CH2C(O)CHCO adsorbed on Rh(100) was studied in rev-vdW-DF2, where its shortest C–Rh bond length between adsorbate and surface equals 2.00 angstrom, its shortest O–Rh bond length between adsorbate and surface equals 2.07 angstrom, its intramolecular C–H bond length of the adsorbed species equals 1.09 angstrom, its longest C-C bond length in the adsorbate equals 1.45 angstrom and its longest C-O bond length in the adsorbate equals 1.35 angstrom.